Simulation summary

| Formula | Symmetry | System | Functional | Result |
|---|---|---|---|---|
| ordered Hf0.5Ti2.5N2 | C2/m | - | r²SCAN | formation energy -1.60 eV atom⁻¹ |
| Ba1 C1 Si1 | F-43m | - | r²SCAN | modulus of rigidity (G) 5 GPa; tensile modulus 14 GPa |
| Co1 Mg3 O4 | R-3m | temperature: 300 | Boltzmann equation in PET-OMat, on a structure that the potential relaxed and DFT didn't | average lattice thermal conductivity at 300 K from the Boltzmann transport equation with a machine-learned potential 16.23 W/(m K); largest principal value of the lattice thermal conductivity tensor at 300 K (machine learning interatomic potential, phonon BTE) 19.24 W/(m K); Boltzmann-transport lattice thermal conductivity κl along the poorest-conducting direction at 300 K from a machine-learned force field 10.20 W/(m K); ratio of maximum to minimum directional lattice thermal conductivity at 300 K from the Boltzmann transport equation with a machine learning interatomic potential 1.89; average isotopically pure lattice thermal conductivity at 300 K (BTE, machine-learning potential) 17.04 W/(m K); avg. phonon linewidth/frequency (300 K, BTE, ML potential) 1.20 % |
| Co1 Cs2 Na1 Pd3 Te6 | R-3m | - | r²SCAN | bulk modulus K 31 GPa |
| CdTiN2 | Pna21 | (210) surface | r²SCAN | surface energy 1.65 J m-2 |
| Al1 Ga2 Pt2 | P3m1 | - | r²SCAN | square root of the Fermi-surface average of v_F² 10.78 10⁵ m/s; intraband plasma frequency for a-axis polarisation 6.17 eV; unscreened plasma frequency along b 6.17 eV; unscreened plasma frequency along c 4.08 eV |
| RhO2 | I4/m | - | r²SCAN+rVV10 | largest principal value of ωp 1.43 eV; ωp,max/ωp,mid 1.8 |
| ordered In0.75Ga0.25S | Pm | - | r²SCAN | net spin moment 0.00 Bohr magnetons per atom |